* thermal ALD cycle WF6 / purge / (CH3)3CNH2 / purge for W on W(110), doses: 10 Pa for 2 s then 100 Pa for 10 s, with 5 s purges: a mean-field microkinetic model on rev-vdW-DF2 (worse than guessing on published processes) (remark: this model missed its lab check; no growth of W, with solid WC favoured; that may be false, as this functional puts deposition too far uphill) net W growth per cycle (200 °C) 0.00 atoms/nm², net W growth per cycle (300 °C) 0.00 atoms/nm², net W growth per cycle (400 °C) 0.00 atoms/nm²
* α-cristobalite SiO2(101) with 4.9 single silanols per nm², band of the rock of CH3 bonded to N (mixed with the antisymmetric N-C stretch of CH3 bonded to N; bend of OH bonded to Si; the 3rd highest in wavenumber of 3 such; one mode per cell) at the reacting site before the step O-Mo(NMe2)3* → O-MoH(NMe2)2* + MeN=CH2 (earlier: Mo(NMe2)4 binds at O-H and loses NMe2 as HNMe2), 1.6 nm² cell: DFT-PBEsol (remark: such values missed their lab check in r2SCAN+rVV10) harmonic wavenumber 987 cm-1
* rutile (titania), Hg on the Ti site (HgTi), net spin 1 μB at charge +1 and 0 μB at charge 0: DFT-HSE06 (remark: one charge is never the lowest (negative U); depends on the cell's size) transition level above valence band (+1/0) 0.88 eV, transition level below conduction band (+1/0) 2.54 eV
* O3* dissociation to O2* + O* on O/Ir(211) with an initial coverage of 9.1 O atoms/nm², 1.09 nm² cell: rev-vdW-DF2 (remark: this method missed its lab check on clean surfaces' barriers; the layer has a lower arrangement that the search missed; the layer rearranges into a higher form than its reference, and a lower one may exist; the search may have missed a lower arrangement of the layer; any barrier to entering the layer is left out; no saddle, as the path falls straight to the products) energy of the proposed path's top relative to the gas-phase reactant -0.97 eV
* near-surface C out-diffusion in Ti(0001), 1.9 C atoms/nm², from its most stable site up to 2.15 Å deep to that on the surface: rev-vdW-DF2 + harmonic transition-state theory (remark: this method missed its lab check; magnetic, but relaxed without spin) log10 of the rate constant in s⁻¹ (200 °C) 4.1, log10 of the rate constant in s⁻¹ (300 °C) 5.7, log10 of the rate constant in s⁻¹ (400 °C) 6.8
* titanium monosilicide (TiSi) in Pnma, W on the Ti site (WTi), rich limits set by the pure elements or spontaneous vacancies, ignoring other compounds: optB86b-vdW on r2SCAN geometries (remark: not checked against measurements) solution energy (Ti-rich, W from bulk W) 1.50 eV, solution energy (Si-rich, W from bulk W) -0.05 eV
* monoclinic hafnia in P2_1/c, In–N defect pair (InHf–NO), charge -1, spin 1/2, on the O site with 3 Hf at a mean 2.08 Å, about C1 symmetry, nucleus: Hf with 6 O at 2.04 to 2.23 Å and 1 N at 2.10 Å, 2.1 Å from the atom with the most spin: DFT-HSE06 (remark: this charge is never the stable one) net spin on the atom (in its Voronoi cell) 0.001 electrons, net s spin on the atom (in its PAW sphere) -0.001 electrons, net d spin on the atom (in its PAW sphere) -0.003 electrons
* single Ca atom on unsupported 1H-phase WSe2 monolayer with a W vacancy and three of the Se atoms bonded to it also missing, cut from the upper face, where it lands from above: r2SCAN+rVV10 Bader charge of Ca 1.40 e, Hirshfeld moment of Ca 0.00 μB, net spin moment 0.0 μB, shortest Ca-Se distance 2.70 Å, shortest Ca-W distance 3.14 Å
* the product complex of the gas-phase silylation WOF4 + SiHCl3 → WO(SiCl3)F3 + HF, singlet: ωB97X-D3(BJ) H-F distance (bond that the reaction forms) 0.96 Å, H-F Mayer bond order (bond that the reaction forms) 0.85
* Mo(110)-(2×1) with 0.5 ML of O in threefold hollow sites, F atom (bonded to C, and to Mo of the surface) of intact adsorbed CF2, coverage 0.89 per nm²: PBEsol ΔSCF on r2SCAN+rVV10 geometries (remark: not checked against measurements) core-level F 1s binding-energy shift (relative to F bonded to C in gaseous CF2, after adding the adsorbate-free surface's work function) -4.90 eV
* diamond cubic silicon, Pt–C defect pair (Pt_{Si}–C_{i}), net spin 0 μB at charge 0 and 1 μB at charge -1, in a metastable form at charge -1: DFT-HSE06 (remark: the same atoms are lower as another defect; the spin is unsure; such energies were too low in their lab check) vertical emission energy if radiative (electron capture at charge 0) 0.33 eV, vertical photoionization energy (electron release from charge -1) 0.46 eV, vertical emission energy if radiative (hole capture at charge -1) 0.69 eV, vertical photoionization energy (hole release from charge 0) 0.81 eV
* Hf(NMe2)4 adsorbed on Ge(110), with one H on each top Ge atom, coverage 0.74 per nm², intact: HSE06-D3//r2SCAN+rVV10 (remark: not checked against measurements) adsorption energy (negative if bound) -0.73 eV
* bare CoSi2(111) slab whose topmost trilayer is Si–Co–Si, surface Co atom (bonded to 7 Si, and to Br of the adsorbate; 0.5 Å below the adsorbate-free surface's top heavy atom; one of 2 alike) beside intact adsorbed TiBr4, coverage 0.91 per nm²: r2SCAN+rVV10 (remark: partly dissociated, with a bond stretched by over 18%; at best metastable, as a reacted form is lower) shortest bond length Co-Si 2.27 Å, longest bond length Co-Si 2.38 Å, bond length Co-Br (to the adsorbate) 2.66 Å
* abstraction transition state of AlH(CH3)2(g) + O(g) → AlH(CH2)(CH3)(g) + OH(g), triplet path: ωB97X-D3(BJ) net spin population on the first reactant's atoms 1.40
* bixbyite indium(III) oxide in Ia-3, Sc on the In site (ScIn), C2-symmetric In site, charge +2, no free-carrier scattering: r2SCAN + T-matrix and Boltzmann transport (remark: this method missed its lab check on dopants that give free carriers; the defect's scattering is probably a little low) threshold defect concentration (lowering the lattice thermal conductivity at 300 K by 10%) 7.5e+19 cm⁻³
* clean Cu(110), reaction AlMe3 → AlMe2* + Me* (dissociative adsorption), 1.08 nm² cell: r2SCAN+rVV10 (remark: this method missed its lab check on barriers) activation barrier (from the adsorbed state) 0.11 eV, transition-state energy (relative to the separated reactants) -1.77 eV, reverse barrier 0.03 eV
* monoclinic ZrO2 in P21/c, Os on Zr's site, charge +1, spin 3/2, about C1 symmetry, nucleus: Zr with 7 O at 2.04 to 2.25 Å, 3.22 Å from the atom with the most spin: DFT-HSE06 net spin on the atom (in its Voronoi cell) 0.003 electrons, net s spin on the atom (in its PAW sphere) 0.003 electrons, net p spin on the atom (in its PAW sphere) 0.001 electrons
* beta-Si3N4 (0001) (clean surface), Cl atom (in Cl3Si; bonded to Si; one of 3 alike) of the adsorbed product of the step SiCl3* → SiCl2* + Cl* (earlier: Si2Cl6 dissociates at its bond to SiCl3; SiCl3 = trichlorosilyl), coverage 0.67 per nm²: PBEsol ΔSCF on r2SCAN+rVV10 geometries (remark: not checked against measurements; the surface is metastable, as it has a lower form; the product may have lower forms) core-level Cl 2p3/2 binding-energy shift (relative to Cl bonded to Si in gaseous Si2Cl6) -1.83 eV
* oxidation of the Si-H bond of Si(OSiH3)(SiH3)2-H by H2O2 in aqueous NH3-containing solution, Si(OSiH3)(SiH3)2-H modelling native SiOx on Si, 3 further explicit waters, etchant at 1 mol/L, its parts already together, multistep oxidation: B3LYP-D4/C-PCM (remark: this method missed its lab check) Gibbs energy rise at 25 °C (between the two points that set ωB97M-V's barrier) 74.5 kJ/mol
* amorphous HfO2 on amorphous SiO2, Si atom (bonded to 4 O at 1.59 to 1.67 Å; 2.2 Å from the defect's centre; 1.0 Å into the amorphous SiO2 from the interface) at interstitial H (charge +1; 0.1 Å into the amorphous SiO2 from the interface) in a stack: r2SCAN ΔSCF on HSE06 geometries (remark: atoms' shifts narrowly missed their lab check; one small model of the interface; the frozen core made Si's shifts 12% too large in test molecules) core-level Si 2p binding-energy shift (relative to the mean line inside the amorphous SiO2 without the defect) 0.61 eV
* the aqueous cleavage of the Si-N bond of Si(OH)3-NHSiH3 (a cluster model of silicon nitride) by water (helped by HF), 3 further explicit waters, etchant at 1 mol/L, associative path: ωB97M-V/SMD//B3LYP-D4 (remark: this method missed its lab check; another of the molecules may react from a side branch more easily; ωB97M-V's Si-N barriers are far below those from measured etch rates) gas-phase electronic part of the Gibbs energy barrier at 25 °C -23.3 kJ/mol, continuum solvation part of the Gibbs energy barrier at 25 °C -3.6 kJ/mol, zero-point part of the Gibbs energy barrier at 25 °C 18.2 kJ/mol, thermal enthalpy part of the Gibbs energy barrier at 25 °C -3.9 kJ/mol, entropic (-TΔS) part of the Gibbs energy barrier at 25 °C 62.0 kJ/mol
* bare Pt(111), reaction WCl5 → WCl4* + Cl* (dissociative adsorption), 1.07 nm² cell: RPBE//r2SCAN+rVV10 (remark: r2SCAN+rVV10 missed its lab check on barriers; its electronic state is in doubt) activation barrier (largest rise from a minimum to a saddle) 0.11 eV, transition-state energy (relative to the separated reactants) 0.00 eV, reverse barrier (largest rise from a minimum to a saddle) 0.75 eV
* amorphous In-Ga-Zn-O (In:Ga:Zn = 1:4:1), O atom (neighbours Ga at 1.81 Å (which has 4 O), Ga at 1.92 Å (5 O), In at 2.15 Å (6 O)), defect-free, quenched sample 6, 1 eV broadening, energy scale calibrated to ZnO's measured peak: r2SCAN with a full core hole (remark: not checked against measurements; a learned potential made the glass) peak cross-section of the O K-edge absorption (1st of 3 peaks) 1.26 Mb, peak cross-section of the O K-edge absorption (2nd of 3 peaks) 0.62 Mb, peak cross-section of the O K-edge absorption (3rd of 3 peaks) 0.54 Mb
* p(2×2) buckled-dimer model of the bare Si0.5Ge0.5(100) surface, one impact of a neutral 25 eV Ar atom, incident along the normal, aimed at a point 0.1 Å from the highest Si atom, on a line that passes 0.10 Å from Si 0.9 Å below the top and 1.97 Å from Ge 3.1 Å below the top, slab at 0 K: PBEsol on r2SCAN geometries (remark: not checked against measurements; not converged with the k-mesh; one trajectory, not a mean) lasting energy change (of the relaxed slab and whatever left it, at rest, over the untouched slab and the free projectile) 5.07 eV